Relaxed structures from a DFT study of interstitial O near the interface of amorphous HfO2 on amorphous InGaZn4O7

They can include metastable forms and reference structures, such as a clean host or a free molecule. Learned potentials proposed many of the starting structures, and made any amorphous part.

A periodic cell (Ga11Hf40In11O158Zn44, charge +2), relaxed in r2SCAN:
264
Lattice="11 0 0 0 11 0 0 0 26.5684" pbc="T T T"
O 4.343 8.619 0.159
O 10.873 7.101 0.552
O 2.843 6.483 0.739
In 1.49 2.484 0.851
O 6.727 8.899 0.944
O 9.717 9.489 0.889
Zn 7.33 7.047 1.087
Zn 0.151 10.782 1.065
O 6.165 5.484 1.312
Zn 5.925 1.685 1.515
O 1.247 4.423 1.508
Zn 2.841 8.362 1.545
O 1.855 9.964 1.518
O 5.171 10.899 1.531
In 7.979 10.445 1.607
O 10.864 1.552 2.034
Zn 4.407 5.993 1.97
Zn 3.329 0.039 2.175
Zn 10.126 7.911 2.194
O 7.806 1.391 2.312
O 2.645 1.836 2.483
O 5.382 3.22 2.518
Zn 5.526 9.094 2.555
O 8.879 4.089 2.695
Zn 6.917 4.332 2.735
Ga 9.3 2.328 2.786
O 8.391 7.208 2.755
O 4.234 7.754 2.9
Zn 1.465 5.147 3.24
O 3.458 5.377 3.612
O 0.106 6.491 3.642
O 7.044 9.922 3.59
Zn 0.989 1.825 3.717
In 3.743 3.195 3.748
O 10.24 9.15 3.918
O 4.007 10.542 4.012
In 9.036 5.702 4.123
Zn 5.798 0.21 4.403
O 9.96 1.855 4.525
O 1.726 3.497 4.456
O 7.076 4.866 4.631
Ga 3.601 6.991 4.649
O 2.189 8.333 4.556
Zn 8.221 8.737 4.56
Zn 10.164 10.922 4.733
Ga 0.403 7.936 4.762
O 5.054 2.049 5.013
O 1.277 0.279 5.086
Ga 2.74 10.006 5.167
Zn 6.393 3.34 5.512
O 8.268 7.178 5.674
O 5.053 7.363 5.722
Zn 1.051 4.68 5.921
O 10.05 4.954 5.86
Zn 9.574 3.058 6.112
Zn 6.525 6.127 6.114
O 8.884 10.346 6.092
O 2.404 6.088 6.238
O 6.012 10.836 6.391
Ga 1.188 1.352 6.629
O 0.098 7.919 6.571
O 7.781 2.404 6.734
Zn 5.361 8.97 6.749
Zn 4.683 1.305 6.763
Ga 7.702 0.487 6.934
O 0.471 2.998 6.931
O 5.348 4.488 6.88
O 3.297 9.472 6.881
In 9.469 6.565 7.332
O 2.859 1.121 7.379
Zn 10.227 9.556 7.377
Zn 3.711 5.295 7.489
Zn 1.996 7.669 7.545
O 0.074 0.32 7.684
O 7.619 5.528 7.968
In 6.579 3.657 8.436
O 6.353 8.342 8.352
O 5.226 2.019 8.506
Ga 2.67 10.464 8.453
O 7.711 0.271 8.747
Zn 0.644 3.886 8.725
O 10.693 5.572 8.734
O 3.484 6.906 8.838
O 9.408 8.386 8.751
O 1.443 9.11 8.815
O 2.61 4.155 8.883
Zn 3.316 2.365 9.205
Ga 0.231 0.933 9.426
Zn 4.634 8.361 9.446
Zn 5.759 0.536 9.606
In 6.736 6.47 9.61
O 4.196 10.257 9.588
O 2.041 0.79 9.811
O 10.669 2.603 9.815
In 7.722 9.348 9.798
O 5.344 4.904 10.03
In 10.953 8.947 10.312
Zn 8.277 1.363 10.422
O 7.366 3.125 10.413
In 3.287 5.521 10.448
O 10.108 10.883 10.38
Ga 10.287 5.924 10.466
O 8.432 6.132 10.876
O 6.044 8.013 10.862
O 4.063 2.112 11.05
O 0.552 7.114 11.071
O 6.907 10.992 11.087
Zn 5.574 3.367 11.37
O 8.945 8.875 11.506
In 3.317 10.998 11.505
Zn 8.418 4.279 11.634
O 10.418 4.56 11.724
Zn 10.77 2.635 11.772
O 1.586 9.807 11.923
O 2.291 4.601 12.08
O 3.709 6.902 12.101
Zn 2.063 7.965 12.174
Zn 9.426 10.638 12.242
O 9.082 1.607 12.29
Zn 2.745 2.68 12.407
Zn 8.295 7.392 12.542
Ga 5.165 7.963 12.572
O 4.709 9.768 12.592
Zn 6.397 10.796 12.933
O 1.016 1.841 12.983
Zn 0.561 5.458 13.066
O 5.14 4.026 13.17
O 6.54 7.041 13.422
O 3.68 0.948 13.46
O 8.179 4.119 13.562
Zn 3.487 5.148 13.609
Zn 1.049 10.888 13.689
O 6.531 1.63 13.773
O 1.385 7.128 13.779
Ga 8.266 2.286 13.853
O 9.546 6.671 13.871
O 10.212 9.993 13.884
Zn 6.482 5.102 13.974
Zn 10.734 8.136 14.304
O 7.151 9.599 14.283
O 2.959 3.215 14.39
O 10.937 4.283 14.64
Zn 4.08 10.273 14.573
Hf 4.812 2.262 14.688
O 4.508 8.238 14.717
O 2.186 9.75 14.88
Hf 1.138 2.711 14.996
O 9.31 1.54 15.175
Hf 9.278 5.267 15.331
O 3.109 5.774 15.438
Hf 2.571 7.731 15.415
Hf 8.733 10.345 15.36
Hf 6.509 7.857 15.525
O 0.97 0.877 15.62
O 7.259 5.907 15.616
O 4.753 0.683 15.994
O 5.111 3.775 16.046
O 0.628 7.997 16.138
O 8.475 8.355 16.095
O 8.199 3.772 16.231
O 7.514 0.484 16.521
O 10.217 10.039 16.652
O 1.853 3.33 16.822
Hf 1.298 10.282 16.867
O 5.358 6.562 17.017
O 5.875 9.1 17.014
Hf 3.397 4.665 17.136
O 9.822 6.026 17.121
Hf 8.726 2.071 17.204
O 2.89 8.772 17.191
Hf 6.598 4.725 17.372
Hf 10.086 8.033 17.452
Hf 5.832 0.068 17.651
O 1.941 0.693 18.096
O 10.251 3.512 18.067
Hf 4.454 7.918 18.198
O 10.154 1.042 18.301
O 7.235 2.867 18.312
O 2.969 6.236 18.346
Hf 0.919 2.313 18.517
O 4.886 4.271 18.515
O 0.323 9.369 18.637
O 7.687 5.841 18.748
O 8.734 8.652 18.9
O 7.487 0.284 18.978
O 4.731 9.874 18.973
O 5.084 1.499 19.211
Hf 9.575 5.111 19.185
O 2.313 3.801 19.258
O 0.275 6.811 19.337
Hf 9.34 10.585 19.552
O 5.593 7.376 19.849
Hf 4.18 3.242 20.113
Hf 1.84 5.661 20.127
Hf 7.637 7.644 20.245
Hf 7.188 1.99 20.267
O 8.635 3.627 20.362
Hf 1.061 8.754 20.369
O 0.614 1.999 20.521
O 2.391 10.293 20.566
Hf 4.347 10.968 20.555
O 10.927 4.654 20.75
O 2.743 7.568 20.654
O 8.955 1.118 20.831
O 8.945 6.38 20.964
O 10.873 10.349 21.028
O 5.917 3.431 21.102
O 3.311 1.662 21.178
O 3.6 5.023 21.245
O 8.344 9.519 21.265
O 6.154 0.529 21.415
Hf 9.983 2.726 21.566
Hf 4.671 7.373 21.698
Hf 1.563 0.702 21.81
O 4.7 9.429 21.902
O 10.948 7.97 22.036
O 6.706 7.967 22.112
O 1.396 5.919 22.311
Hf 10.219 5.881 22.465
O 7.884 2.55 22.713
Hf 6.621 10.038 22.67
O 5.758 5.888 22.792
Hf 9.9 9.882 22.825
O 10.836 1.157 22.946
O 1.764 3.323 23.02
Hf 6.503 4.019 22.985
O 1.577 9.71 23.007
O 10.321 3.915 23.209
Hf 3.022 4.739 23.232
O 3.537 7.207 23.398
O 4.609 3.359 23.545
O 8.3 5.438 23.499
Hf 1.495 7.668 23.46
O 8.294 10.9 23.534
O 8.849 8.281 23.725
O 2.334 1 23.764
Hf 7.183 7.125 24.012
O 5.737 0.589 24.202
O 10.876 6.744 24.44
Hf 0.556 2.484 24.48
O 6.145 8.944 24.472
Hf 7.723 1.448 24.682
O 10.733 9.723 24.75
Hf 4.045 1.813 24.798
Zn 9.098 4.079 24.859
O 2.233 5.737 24.86
O 7.131 3.535 25.025
Hf 1.793 10.425 24.98
O 9.52 2.106 25.108
O 4.83 5.335 25.297
O 2.082 8.415 25.29
O 5.703 6.513 25.436
O 2.437 2.912 25.596
Hf 3.734 7.144 25.55
Hf 9.843 8.125 25.639
O 3.649 10.954 25.695
O 10.942 4.07 25.752
O 8.165 7.082 25.892
Hf 5.545 10.141 26.036
O 0.814 0.893 26.052
O 7.306 0.286 26.312
O 5.143 2.345 26.394
Zn 5.887 4.119 26.488
Hf 0.996 5.607 26.468

A periodic cell (Ga11Hf40In11O158Zn44, charge +2), relaxed in r2SCAN:
264
Lattice="11 0 0 0 11 0 0 0 26.5684" pbc="T T T"
O 6.04 8.473 0.205
O 4.569 8.679 0.155
O 10.978 7.162 0.579
O 2.959 6.536 0.662
In 1.492 2.423 0.897
O 9.55 9.486 0.924
Zn 0.074 10.73 1.045
Zn 7.586 6.693 1.191
O 6.162 5.399 1.329
O 5.368 10.962 1.334
Zn 5.82 1.837 1.395
O 1.889 9.934 1.421
O 1.304 4.42 1.458
O 6.578 8.501 1.509
Zn 2.697 8.266 1.638
In 7.698 10.434 1.627
Zn 4.43 5.925 1.983
Zn 3.5 10.95 2.015
O 10.868 1.493 2.063
Zn 10.16 7.957 2.216
O 7.762 1.371 2.354
O 2.7 1.718 2.471
O 5.426 3.147 2.68
O 8.921 4.029 2.719
Zn 6.956 4.248 2.743
Ga 9.294 2.254 2.813
O 8.527 7.106 2.788
O 4.089 7.652 2.89
Zn 1.465 5.086 3.212
Zn 5.467 8.782 3.463
O 3.458 5.289 3.611
Zn 1.019 1.739 3.702
O 0.178 6.448 3.695
O 7.046 9.879 3.711
In 3.723 3.13 3.765
O 4.139 10.412 3.941
O 10.288 9.135 3.953
In 9.09 5.646 4.161
Zn 5.862 0.349 4.379
O 1.704 3.436 4.426
O 9.982 1.812 4.555
O 7.111 4.865 4.632
O 2.201 8.336 4.58
Ga 3.526 6.891 4.679
Ga 0.43 7.905 4.795
Zn 8.323 8.823 4.752
Zn 10.233 10.905 4.77
O 1.369 0.265 5.092
O 5.026 2.038 5.087
Ga 2.818 9.994 5.139
O 5.159 7.522 5.417
Zn 6.375 3.36 5.501
O 8.304 7.171 5.706
Zn 1.079 4.657 5.893
O 10.086 4.931 5.894
Zn 9.607 3.033 6.131
Zn 6.541 6.17 6.059
O 8.941 10.319 6.128
O 2.478 6.067 6.204
O 6.069 10.833 6.361
Ga 1.238 1.355 6.63
O 0.141 7.88 6.602
O 7.8 2.398 6.72
Zn 4.732 1.242 6.82
Zn 5.385 8.977 6.751
Ga 7.742 0.483 6.944
O 0.528 3.002 6.928
O 5.39 4.577 6.86
O 3.368 9.491 6.866
O 2.893 1.119 7.401
In 9.487 6.555 7.366
Zn 10.326 9.544 7.442
Zn 3.728 5.253 7.536
Zn 1.989 7.651 7.588
O 0.072 0.36 7.66
O 7.675 5.505 8
O 6.353 8.307 8.314
In 6.618 3.666 8.415
O 5.266 2.038 8.508
Ga 2.698 10.466 8.459
O 7.721 0.265 8.749
Zn 0.662 3.884 8.727
O 10.754 5.586 8.737
O 3.472 6.919 8.817
O 9.426 8.38 8.761
O 1.409 9.157 8.767
O 2.632 4.156 8.877
Zn 3.335 2.363 9.21
Ga 0.247 0.94 9.419
Zn 4.659 8.358 9.447
In 6.769 6.458 9.615
O 4.216 10.255 9.582
Zn 5.762 0.573 9.659
O 2.052 0.79 9.813
O 10.68 2.609 9.804
In 7.733 9.347 9.795
O 5.349 4.911 10.001
Zn 8.296 1.371 10.417
O 7.387 3.136 10.402
In 10.973 8.966 10.353
O 10.114 10.896 10.365
In 3.297 5.531 10.451
Ga 10.321 5.932 10.469
O 6.085 8.019 10.836
O 8.468 6.136 10.876
O 4.102 2.098 11.024
O 0.599 7.12 11.043
O 6.936 10.994 11.095
Zn 5.593 3.372 11.35
O 8.968 8.879 11.498
In 3.33 10.998 11.52
Zn 8.446 4.28 11.63
O 10.447 4.563 11.718
Zn 10.79 2.638 11.765
O 1.587 9.801 11.893
O 2.308 4.601 12.068
O 3.736 6.919 12.058
Zn 2.094 7.97 12.172
Zn 9.408 10.651 12.237
O 9.1 1.621 12.284
Zn 2.768 2.676 12.389
Zn 8.321 7.399 12.543
Ga 5.187 7.971 12.561
O 4.72 9.757 12.56
Zn 6.382 10.8 12.938
O 1.039 1.83 12.958
O 5.154 4.025 13.145
Zn 0.578 5.459 13.073
O 3.724 0.957 13.44
O 6.561 7.038 13.396
O 8.194 4.122 13.552
Zn 3.501 5.127 13.6
Zn 1.043 10.884 13.679
O 6.553 1.631 13.768
O 1.398 7.132 13.761
Ga 8.283 2.29 13.853
O 9.569 6.673 13.865
O 10.215 9.991 13.862
Zn 6.493 5.099 13.954
Zn 10.752 8.142 14.312
O 7.166 9.597 14.266
O 2.966 3.222 14.392
O 10.943 4.281 14.628
Zn 4.079 10.276 14.583
Hf 4.818 2.247 14.661
O 4.523 8.225 14.697
O 2.183 9.739 14.854
Hf 1.145 2.704 14.97
O 9.325 1.543 15.173
Hf 9.287 5.268 15.323
O 3.119 5.773 15.407
Hf 2.581 7.73 15.397
Hf 8.746 10.338 15.353
Hf 6.513 7.856 15.504
O 0.986 0.873 15.597
O 7.268 5.907 15.593
O 4.76 0.7 16
O 5.124 3.784 16.019
O 0.648 7.956 16.14
O 8.474 8.354 16.089
O 8.2 3.774 16.219
O 7.529 0.479 16.517
O 10.246 10.014 16.611
O 1.841 3.32 16.801
Hf 1.31 10.289 16.848
O 5.376 6.577 16.992
O 5.876 9.111 16.993
Hf 3.394 4.64 17.077
O 9.812 6.031 17.115
Hf 8.731 2.074 17.201
O 2.896 8.792 17.166
Hf 6.594 4.728 17.342
Hf 10.096 8.042 17.439
Hf 5.84 0.077 17.637
O 1.947 0.694 18.086
O 10.254 3.52 18.052
Hf 4.461 7.942 18.155
O 10.154 1.042 18.281
O 7.24 2.882 18.311
O 2.949 6.229 18.27
Hf 0.913 2.307 18.497
O 4.882 4.282 18.48
O 0.321 9.401 18.636
O 7.682 5.857 18.742
O 8.736 8.67 18.885
O 7.489 0.3 18.979
O 4.725 9.889 18.952
O 5.077 1.505 19.194
O 2.308 3.799 19.218
Hf 9.576 5.107 19.157
O 0.269 6.852 19.305
Hf 9.354 10.611 19.536
O 5.595 7.38 19.792
Hf 1.847 5.698 20.017
Hf 4.174 3.236 20.06
Hf 7.644 7.601 20.182
Hf 7.193 2 20.272
O 8.628 3.65 20.363
Hf 1.051 8.783 20.359
O 0.618 2.009 20.512
Hf 4.34 10.978 20.538
O 2.742 7.587 20.572
O 2.384 10.313 20.582
O 10.943 4.676 20.721
O 8.961 1.129 20.822
O 8.988 6.39 20.914
O 10.864 10.364 21.038
O 5.878 3.412 21.111
O 3.32 1.681 21.184
O 3.572 5.05 21.151
O 8.367 9.501 21.261
O 6.158 0.514 21.398
Hf 9.987 2.745 21.542
Hf 4.674 7.367 21.623
Hf 1.564 0.737 21.824
O 4.731 9.413 21.831
O 6.736 7.915 22.07
O 10.916 8.015 22.075
O 1.366 5.998 22.305
Hf 10.223 5.893 22.423
Hf 6.694 9.959 22.53
O 7.867 2.552 22.671
O 5.716 5.897 22.671
Hf 9.913 9.89 22.844
O 10.82 1.169 22.954
O 1.744 3.322 23.003
Hf 6.52 4.082 22.951
O 1.552 9.768 23.014
Hf 2.944 4.778 23.087
O 10.279 3.952 23.182
O 3.508 7.199 23.325
O 8.252 5.521 23.444
Hf 1.49 7.756 23.475
O 8.264 10.902 23.486
O 4.588 3.583 23.642
O 2.33 1.034 23.787
O 8.791 8.317 23.826
Hf 7.086 7.106 24.066
O 5.658 0.833 24.261
O 6.007 8.998 24.347
Hf 0.482 2.535 24.487
O 10.97 6.782 24.516
Hf 7.776 1.522 24.575
Hf 3.942 2.04 24.831
O 10.789 9.664 24.783
Zn 9.075 4.194 24.875
O 2.439 5.667 24.903
O 7.137 3.576 24.953
Hf 1.802 10.493 25.008
O 9.517 2.135 25.118
O 5.577 6.163 25.26
O 2.325 8.514 25.25
Hf 3.844 7.095 25.43
O 2.278 2.974 25.627
O 10.876 4.194 25.717
Hf 9.814 8.121 25.677
O 3.597 0.153 25.802
Hf 5.514 10.443 25.78
O 8.147 7.017 25.944
O 0.756 0.887 26.08
O 7.354 0.212 26.197
Zn 5.875 4.402 26.22
O 4.978 2.681 26.413
Hf 1.044 5.616 26.427

A periodic cell (Ga11Hf40In11O158Zn44, charge +1, net moment 1 μB), relaxed in r2SCAN:
264
Lattice="11 0 0 0 11 0 0 0 26.5684" pbc="T T T"
O 4.528 8.624 0.138
O 2.993 6.525 0.596
O 10.964 7.194 0.56
O 7.118 8.578 0.71
In 1.513 2.532 0.821
O 9.668 9.547 0.991
Zn 7.656 6.532 1.065
Zn 0.149 10.796 1.066
Zn 5.938 1.708 1.278
O 1.371 4.503 1.425
O 6.161 5.355 1.362
Zn 2.882 8.378 1.382
O 1.884 9.976 1.462
O 5.299 10.789 1.517
In 7.925 10.519 1.655
Zn 4.458 6.046 1.921
Zn 3.39 0.063 2.043
O 10.915 1.584 2.039
Zn 10.203 7.962 2.225
O 2.694 1.839 2.419
O 7.843 1.361 2.554
O 5.514 2.964 2.641
O 8.931 4.069 2.697
O 8.511 7.11 2.677
Ga 9.365 2.317 2.846
Zn 6.945 4.185 2.758
O 4.182 7.756 2.865
Zn 5.339 9.207 2.885
Zn 1.525 5.16 3.187
O 3.53 5.366 3.572
O 7.049 9.855 3.555
Zn 1.068 1.821 3.694
In 3.797 3.193 3.704
O 0.185 6.49 3.663
O 10.289 9.152 3.955
O 4.112 10.558 3.962
In 9.075 5.693 4.121
Zn 5.913 0.414 4.322
O 1.774 3.513 4.402
O 10.069 1.859 4.571
O 7.118 4.858 4.629
Ga 3.617 6.97 4.641
O 2.244 8.362 4.595
Zn 8.275 8.832 4.679
Ga 0.465 7.934 4.777
Zn 10.254 10.932 4.755
O 1.379 0.301 5.079
O 5.031 2.085 5.09
Ga 2.835 10.033 5.145
Zn 6.399 3.362 5.53
O 5.108 7.408 5.642
O 8.311 7.192 5.659
Zn 1.094 4.688 5.872
O 10.091 4.962 5.857
Zn 9.623 3.07 6.134
Zn 6.553 6.148 6.079
O 8.932 10.34 6.086
O 2.462 6.091 6.202
O 6.094 10.855 6.304
Ga 1.24 1.377 6.622
O 0.145 7.906 6.582
O 7.829 2.412 6.731
Zn 5.417 8.994 6.715
Zn 4.729 1.252 6.794
Ga 7.751 0.499 6.935
O 0.542 3.03 6.917
O 5.391 4.531 6.893
O 3.39 9.536 6.87
In 9.498 6.572 7.329
O 2.893 1.147 7.407
Zn 10.312 9.56 7.4
Zn 3.737 5.291 7.494
Zn 2.017 7.663 7.551
O 0.074 0.371 7.652
O 7.667 5.53 7.97
O 6.378 8.354 8.323
In 6.613 3.665 8.434
O 5.274 2.017 8.505
Ga 2.707 10.481 8.456
O 7.731 0.271 8.742
Zn 0.682 3.899 8.719
O 10.727 5.579 8.724
O 9.439 8.398 8.741
O 3.493 6.923 8.821
O 1.434 9.155 8.756
O 2.647 4.167 8.878
Zn 3.346 2.37 9.201
Ga 0.251 0.946 9.414
Zn 4.668 8.37 9.428
In 6.77 6.473 9.597
O 4.217 10.26 9.593
Zn 5.767 0.562 9.658
O 2.053 0.789 9.816
O 10.698 2.619 9.802
In 7.746 9.355 9.788
O 5.369 4.913 10.022
In 10.985 8.97 10.323
Zn 8.3 1.361 10.425
O 7.389 3.126 10.409
In 3.309 5.532 10.447
O 10.121 10.902 10.37
Ga 10.316 5.931 10.458
O 6.079 8.014 10.836
O 8.463 6.136 10.865
O 4.095 2.103 11.029
O 0.594 7.122 11.026
O 6.939 10.989 11.099
Zn 5.588 3.368 11.362
O 8.975 8.88 11.491
In 3.329 10.995 11.523
Zn 8.441 4.284 11.627
O 10.439 4.564 11.715
Zn 10.784 2.635 11.765
O 1.584 9.796 11.896
O 2.305 4.599 12.067
O 3.729 6.914 12.069
Zn 2.079 7.96 12.168
O 9.098 1.609 12.295
Zn 9.428 10.639 12.252
Zn 2.752 2.67 12.392
Zn 8.315 7.403 12.532
Ga 5.184 7.967 12.556
O 4.725 9.755 12.57
Zn 6.392 10.789 12.949
O 1.024 1.819 12.966
Zn 0.575 5.443 13.074
O 5.14 4.018 13.159
O 3.711 0.949 13.448
O 6.562 7.047 13.398
O 8.174 4.109 13.544
Zn 3.481 5.113 13.615
Zn 1.039 10.873 13.69
O 6.54 1.624 13.782
O 1.387 7.119 13.757
Ga 8.272 2.277 13.862
Zn 6.477 5.108 13.945
O 9.551 6.666 13.86
O 10.208 9.976 13.892
Zn 10.741 8.12 14.334
O 7.17 9.602 14.298
O 2.944 3.209 14.395
O 10.925 4.262 14.623
Zn 4.073 10.268 14.589
Hf 4.801 2.242 14.676
O 4.523 8.219 14.708
O 2.175 9.727 14.857
Hf 1.128 2.687 14.987
O 9.313 1.53 15.187
Hf 9.258 5.252 15.304
O 3.096 5.76 15.425
Hf 2.578 7.721 15.394
Hf 8.754 10.313 15.404
Hf 6.51 7.858 15.525
O 0.978 0.853 15.614
O 7.238 5.899 15.589
O 4.756 0.689 16.011
O 5.082 3.772 16.037
O 0.643 7.922 16.147
O 8.468 8.34 16.124
O 8.164 3.759 16.206
O 7.538 0.453 16.571
O 10.259 9.978 16.669
O 1.817 3.305 16.815
Hf 1.312 10.261 16.871
O 5.356 6.572 17.004
O 5.872 9.1 17.031
Hf 3.357 4.643 17.11
O 9.765 6.003 17.084
Hf 8.721 2.082 17.209
O 2.903 8.778 17.153
Hf 6.572 4.725 17.348
Hf 10.122 7.986 17.489
Hf 5.82 0.067 17.666
O 1.909 0.677 18.119
O 10.22 3.5 18.065
Hf 4.447 7.93 18.177
O 10.113 1.016 18.313
O 7.226 2.865 18.319
O 2.936 6.235 18.319
Hf 0.873 2.293 18.528
O 4.858 4.285 18.49
O 7.653 5.843 18.73
O 0.415 9.294 18.664
O 8.762 8.668 18.932
O 7.428 0.262 19.044
O 4.662 9.9 18.968
O 5.068 1.508 19.215
O 2.264 3.81 19.223
Hf 9.542 5.112 19.164
O 0.164 6.692 19.215
Hf 9.297 10.618 19.589
O 5.569 7.39 19.825
Hf 4.145 3.256 20.077
Hf 1.779 5.684 20.058
Hf 7.615 7.645 20.234
Hf 7.158 1.998 20.291
O 8.589 3.643 20.405
O 0.548 2.013 20.53
Hf 1.064 8.858 20.455
Hf 4.323 0.002 20.565
O 2.671 7.563 20.63
O 2.362 10.361 20.684
O 10.873 4.659 20.784
O 8.919 1.14 20.863
O 8.948 6.404 20.899
O 5.863 3.433 21.101
O 10.801 10.373 21.07
O 3.289 1.717 21.16
O 3.496 4.976 21.224
O 8.299 9.517 21.318
O 6.123 0.534 21.458
Hf 9.938 2.762 21.599
Hf 4.64 7.359 21.675
O 4.725 9.422 21.826
Hf 1.532 0.818 21.894
O 6.695 7.903 22.122
O 10.891 7.952 22.062
O 1.337 5.911 22.337
Hf 10.147 5.889 22.444
Hf 6.622 9.984 22.623
O 7.812 2.51 22.717
O 5.616 5.886 22.755
O 1.601 3.111 22.91
Hf 9.901 9.852 22.905
O 10.771 1.136 23.039
Hf 6.487 4.061 22.956
O 1.361 9.725 23.041
Hf 2.807 4.583 23.129
O 10.192 3.961 23.276
O 8.144 5.47 23.29
O 3.498 7.402 23.341
Hf 1.468 7.682 23.496
O 4.535 3.473 23.604
O 8.237 10.835 23.637
O 2.51 0.842 23.731
O 8.771 8.201 23.815
Hf 7.06 7.018 24.072
O 5.673 0.634 24.292
O 5.832 8.855 24.373
O 10.925 6.738 24.52
Hf 7.731 1.546 24.631
Hf 0.333 2.562 24.555
Hf 3.991 1.9 24.817
O 2.441 5.724 24.808
O 10.691 9.628 24.866
O 7.078 3.583 24.96
Hf 1.765 10.445 25.009
Zn 8.995 4.452 25.087
O 9.439 2.157 25.253
O 5.62 6.157 25.348
O 2.17 8.469 25.292
Hf 3.941 7.228 25.405
O 2.281 2.948 25.473
Hf 9.716 8.068 25.701
O 10.909 4.201 25.79
O 8.4 6.374 25.824
O 3.609 0.063 25.867
O 0.773 0.915 26.047
O 7.548 8.861 26.009
Hf 5.485 10.268 25.954
Zn 5.8 4.359 26.252
O 4.926 2.624 26.423
Hf 1.09 5.709 26.386
O 7.151 0.527 26.457
